At the PBE+D3(BJ) level, ZrSnS4 (P2/m) shows a mean distance from S to its 3 nearest neighbours of 2.580 Å.
At the rev-vdW-DF2 level, SnPtS₄ (C2/m) shows a mean distance from S to its 3 nearest neighbours of 2.497 Å.